DFT results

r²SCAN run on MgY3C in Pm-3m finished: unit-cell parameter a = 4.994 Å
PBEsol run on Pd5Se4 in P2_1/c finished: unit-cell parameter a = 6.618 Å, unit-cell parameter b = 4.580 Å, c = 11.07 Å, calculated density = 8.579 g/cm3, mean distance to the closest neighbouring atom = 2.421 Å, β (conventional cell) = 101.9 deg